Crystal & Symmetry & Case & Theory & Remark & Defect formation energy [eV] \\
\hline
PtAu7 & Fm-3m & neutral Au vacancy (next to 12 Au), 32-atom cell, Pt-rich & r2SCAN+SOC & - & 0.43 \\
AgIn3Sb2Te2 & P-4m2, tetragonal & neutral point defect Sb_Ag, 32-atom cell, chemical potentials of the pure elements & LDA & doubtful: it includes the strain energy of another functional's geometry & 1.62 \\
MoPd6Zn & P4/mmm & neutral Zn-on-Mo antisite, 32-atom cell, from the pure elements & GAM & doubtful: it includes the strain energy of another functional's geometry & -1.80 \\
Ir2CoGa4 & R-3m, rhombohedral & neutral point defect Ir_Co, 28-atom cell, chemical potentials of the pure elements & r2SCAN & - & -0.36 \\
In3GaTe4 & Pmmm, orthorhombic & neutral point defect Te_i, 32-atom cell, chemical potentials of the pure elements & r2SCAN & doubtful: it includes the strain energy of another functional's geometry & 2.57 \\
La3ScSn12 & P4/mmm & neutral Sn vacancy (site 1 of 5), 32-atom cell, from the pure elements & PBEsol & doubtful & 1.09 \\
La5PSe4 & I4/mmm, tetragonal & neutral point defect V_La (next to 1 P and 5 Se), 30-atom cell, chemical potentials of the pure elements & LDA & doubtful: it includes the strain energy of another functional's geometry & 3.15 \\
Zr3TaSi2 & Fmm2, orthorhombic & neutral point defect V_Si, 36-atom cell, chemical potentials of the pure elements & PET-OMAD-S (machine-learned potential) & - & 3.49 \\
RbNaAgSb & P21/m, monoclinic & neutral point defect Rb_i, 32-atom cell, chemical potentials of the pure elements & MS-PBEl & doubtful: it includes the strain energy of another functional's geometry & 1.66 \\
InAl3P2As2 & P3m1, trigonal & neutral point defect Al_In, 72-atom cell, chemical potentials of the pure elements & LDA & doubtful: it includes the strain energy of another functional's geometry & -0.71 \\
ScIn2AlN4 & P3m1, trigonal & neutral point defect In_i, 32-atom cell, chemical potentials of the pure elements & SevenNet-0 (machine-learned potential) & - & 5.05 \\
In6N5As & Cm & neutral In vacancy (site 1 of 4), 36-atom cell, from the pure elements & r2SCAN & - & 2.98 \\
Nb2W2MoC5 & P3m1, trigonal & neutral point defect V_W (site 1 of 2), 40-atom cell, chemical potentials of the pure elements & WC & doubtful: it includes the strain energy of another functional's geometry & 6.19 \\
Ti5Te8 & C2/m, monoclinic & neutral point defect V_Te (site 2 of 3), Te-rich environment, 26 atoms per supercell & r2SCAN & - & 2.72 \\
TaNi6Zn & P4/mmm & neutral Ta vacancy, 32-atom cell, from the pure elements & r2SCAN+rVV10 & doubtful: it includes the strain energy of another functional's geometry & 4.02 \\
PdIn6 & P4/mmm & neutral Pd-on-In antisite (site 3 of 3), 28-atom cell, Pd-rich & HSE06 & doubtful: it includes the strain energy of another functional's geometry & -1.10 \\
WMoSe3Te & Pmm2, orthorhombic & neutral point defect Se_i, 24-atom cell, chemical potentials of the pure elements & HSE06 & doubtful: it includes the strain energy of another functional's geometry & 2.81 \\
TiBiAl2O6 & R3 & neutral Li interstitial, 40-atom cell, from the pure elements & MACE-MPA-0 (machine-learned potential) & - & 1.35 \\
Mg4Pd3In & P4/mmm & neutral In-on-Pd antisite (site 1 of 3), 32-atom cell, from the pure elements & PBEsol & - & 1.34 \\
Ni3InSnS2 & R-3m, rhombohedral & neutral point defect V_In, 28-atom cell, chemical potentials of the pure elements & r2SCAN & doubtful & 1.46 \\
Au8Ge & I4/mmm, tetragonal & neutral point defect Ge_Au (next to 11 Au and 1 Ge), Ge-rich environment, 27 atoms per supercell & r2SCAN & - & 0.51 \\
SrCa2Au & P4/mmm, tetragonal & neutral point defect V_Sr, 32-atom cell, chemical potentials of the pure elements & AM05 & - & 0.95 \\
Sr3VSi2O8 & P-3m1 & neutral Sr vacancy (6-fold site), 42-atom cell, from the pure elements & HSE06 & doubtful: it includes the strain energy of another functional's geometry & 3.92 \\
β-KP2SbSe6 & P21, monoclinic & neutral point defect V_Se (site 3 of 6), 40-atom cell, chemical potentials of the pure elements & r2SCAN & - & 1.08 \\
Sn5Si2Ge7 & R3m, rhombohedral & neutral point defect V_Sn (site 5 of 5), 42-atom cell, chemical potentials of the pure elements & PBEsol & doubtful: a label or description may not fit the structure that was computed & -0.05 \\
In5SnSb3Te & P1 & neutral Sb-on-In antisite (site 4 of 5), 30-atom cell, from the pure elements & optPBE-vdW & doubtful: it includes the strain energy of another functional's geometry & 1.04 \\
K2LiSb & Cmcm, orthorhombic & neutral point defect Li_i, 32-atom cell, chemical potentials of the pure elements & PBEsol & - & 0.79 \\
CrNiP & P-62m, hexagonal & neutral point defect V_P (9-fold site), 27-atom cell, chemical potentials of the pure elements & MACE-MPA-0 (machine-learned potential) & - & 2.56 \\
Mg2Ga2S5 & P-3m1, trigonal & neutral point defect H_i, 36-atom cell, chemical potentials of the pure elements & LDA & doubtful: it includes the strain energy of another functional's geometry & 1.30 \\
Tl2WCl4Br2 & C2/m, monoclinic & neutral point defect V_Tl, 36-atom cell, chemical potentials of the pure elements & PBEsol & - & 0.56 \\
HfSn3S7Se & R3m & neutral S vacancy (site 1 of 3), 24-atom cell, from the pure elements & MACE-MPA-0+D3(BJ) (machine-learned potential) & - & 1.92 \\
Cr5B2Ge & I4/mcm, tetragonal & neutral point defect Ge_B, 32-atom cell, chemical potentials of the pure elements & PET-OMat-S (machine-learned potential) & - & 2.87 \\